r²SCAN predicts that a Ga atom (bonded to 4 O; 3.19 Å from the defect) at an O vacancy holding two H (charge +2; as one H on metal and a hydroxyl; the missing O was bonded to 2 In and 1 Ga; nearest metals Ga at 1.9 Å, In at 2.7 Å, Ga at 3.0 Å, Ga at 3.2 Å and In at 3.4 Å) in amorphous In-Ga-O with In:Ga = 1:2 (remark: such values missed their lab check; a learned potential made the glass) has a ⁷¹Ga C_Q of 13.1 MHz and an electric field gradient asymmetry parameter of 0.89.